First-principles data

RPBE on rescaled r²SCAN geometries predicts that an isolated 2.95 nm thick (110) slab of ruthenium monoaluminide [Pm-3m] (slab of 14 atomic layers, ordered N adlayer (7.9 atoms/nm²) on the top surface) (remark: not checked against measurements) has an adsorption energy per N atom (against ½ N2, negative if bound, without zero-point energy) of 0.17 eV.
RPBE on rescaled r²SCAN geometries gives a free-standing 0.73 nm thick (111) film of Mo [Im-3m] (8 atomic layers, with 5.8 N atoms/nm² adsorbed in an ordered layer on the top face) (remark: not checked against measurements) an adsorption energy per N atom (against ½ N2, negative if bound, without zero-point energy) of -1.31 eV.
r2SCAN meta-GGA gives a free-standing 0.69 nm thick (111) film of Al [Fm-3m] (3 atomic layers, with 7.3 N atoms/nm² adsorbed in an ordered layer on the top face) (remark: not checked against measurements) an adsorption energy per N atom (against ½ N2, negative if bound, without zero-point energy) of -1.28 eV.
PBEsol on rescaled r²SCAN geometries predicts that an isolated 1.05 nm thick (110) slab of rhodium aluminide [Pm-3m] (slab of 5 atomic layers, ordered N adlayer (8 atoms/nm²) on the top surface) (remark: not checked against measurements) has an adsorption energy per N atom (against ½ N2, negative if bound, without zero-point energy) of 0.60 eV.
PBEsol on rescaled r²SCAN geometries predicts that a free-standing 0.59 nm thick (001) film of NbAs [I41md] (4 atomic layers, unlike faces with the top one Nb-terminated, with 8.3 N atoms/nm² adsorbed in an ordered layer on the top face) (remark: not checked against measurements) has an adsorption energy per N atom (against ½ N2, negative if bound, without zero-point energy) of -0.87 eV.
r2SCAN meta-GGA predicts that an isolated 0.71 nm thick (111) slab of scandium trialuminide [Pm-3m] (slab of 3 atomic layers, ordered N adlayer (3.5 atoms/nm²) on the top surface) (remark: not checked against measurements) has an adsorption energy per N atom (against ½ N2, negative if bound, without zero-point energy) of -1.39 eV.